Calculated properties

1. CsZrSCl7 (P1): hybrid DFT (HSE06) theoretical least direct gap 4.05 eV
2. Sr3Nb2O7 (I4/mmm), wavelength: 633, thickness: 10: r²SCAN+rVV10, from the optical spectrum plasma energy of the free electrons 3.52 eV
3. TlLa2F7 (Immm): DFT (r2SCAN) density 6.51 g/cm³, energy above competing phases 106 meV/atom, cohesive energy 5.49 eV/atom
4. GaAl2 (I4/mmm): DFT (r2SCAN) density 4.21 g/cm³, energy above competing phases 65 meV/atom, cohesive energy 3.28 eV/atom, states at Fermi level 0.35 per eV per atom
5. Sn3PI3 (R3m): r²SCAN+rVV10 volume 36.6 Å³ per atom
6. SiAsH (P3m1): HSE06+D3 theoretical least direct gap 3.62 eV, density 3.18 g/cm³, energy above competing phases 77 meV/atom
7. ZrCl3 (P-62m): r²SCAN+D4 density 3.01 g/cm³, energy above competing phases 3 meV/atom; vs experiment: ZrCl3 (phase not stated): density 3 g/cm³ (291 K)
8. CuGaSi2As4 (P-42c): hybrid DFT (HSE06) theoretical least direct gap 1.00 eV, density 4.80 g/cm³, energy above competing phases 12 meV/atom